We ran DD-PBE0 on HSE06 geometries on P on Si's site next to interstitial H in Si2N2O (Cmc21) (charge -1, spin 1/2, about C1 symmetry, nucleus: Si with 3 N at 1.64 to 1.75 Å and 1 O at 1.65 Å, 4.1 Å from the atom with the most spin) (remark: this charge is never the stable one; the isotropic part lacks core polarization) and found that its isotropic ²⁹Si hyperfine coupling a is -7.89 MHz and its axial ²⁹Si hyperfine coupling b (A∥ = a + 2b) is -1.12 MHz.
We ran PBEsol on HSE06 geometries on Sn on Si's site next to interstitial Fe in diamond cubic Si (Fd-3m) (charge +1, spin 3/2, about C2v symmetry, nucleus: Si with 4 Si at 2.34 to 2.41 Å and 1 Fe at 2.77 Å, 2.77 Å from the atom with the most spin, mean of 4 alike) (remark: the isotropic part lacks core polarization) and found that its isotropic ²⁹Si hyperfine coupling a is -4.46 MHz and its axial ²⁹Si hyperfine coupling b (A∥ = a + 2b) is -0.64 MHz.
When Ti_i in 4H-silicon carbide (P63mc) (4H polytype, charge 0, spin 1, about Cs symmetry, nucleus: Si with 4 C at 1.87 to 1.98 Å and 1 Ti at 2.40 Å, 2.4 Å from the atom with the most spin) is calculated with PBEsol on HSE06 geometries (remark: the ground state is unsure; the isotropic part lacks core polarization), the isotropic ²⁹Si hyperfine coupling a is 8.27 MHz and the axial ²⁹Si hyperfine coupling b (A∥ = a + 2b) is -0.84 MHz.
When the B_Si–Ga_Si pair in low quartz (silica) (charge -1, spin 1/2, about C1 symmetry, nucleus: Si with 4 O at 1.59 to 1.63 Å, 3.77 Å from the atom with the most spin) is calculated with hybrid DFT (HSE06) (remark: the isotropic part lacks core polarization), the isotropic ²⁹Si hyperfine coupling a is 0.49 MHz and the axial ²⁹Si hyperfine coupling b (A∥ = a + 2b) is -0.28 MHz.
When Au_Si in beta-silicon nitride (charge +1, spin 1, about C1 symmetry, nucleus: Si with 4 N at 1.70 to 1.77 Å, 1.77 Å from the atom with the most spin) is calculated with DD-PBE0 on HSE06 geometries (remark: the isotropic part lacks core polarization), the isotropic ²⁹Si hyperfine coupling a is 9.02 MHz and the axial ²⁹Si hyperfine coupling b (A∥ = a + 2b) is -0.28 MHz.
When C on Si's site next to interstitial H in zinc-blende SiGe (F-43m) (an ordered alloy, charge 0, spin 1/2, about C3v symmetry, nucleus: Si with 4 Ge at 2.39 to 2.40 Å, 5.81 Å from the atom with the most spin, mean of 3 alike) is calculated with DD-PBE0 on HSE06 geometries (remark: the isotropic part lacks core polarization), the isotropic ²⁹Si hyperfine coupling a is -27.8 MHz and the axial ²⁹Si hyperfine coupling b (A∥ = a + 2b) is -2.79 MHz.
We ran r2SCAN on HSE06 geometries on Si_Hf in hafnon (hafnium silicate) (charge +1, spin 1/2, about C1 symmetry, nucleus: Si with 5 O at 1.74 to 1.87 Å and 1 Si at 2.54 Å, part of the defect, 3.05 Å from the atom with the most spin) (remark: a lower, rearranged state exists; the isotropic part lacks core polarization) and found that its isotropic ²⁹Si hyperfine coupling a is 1.25 MHz and its axial ²⁹Si hyperfine coupling b (A∥ = a + 2b) is -0.31 MHz.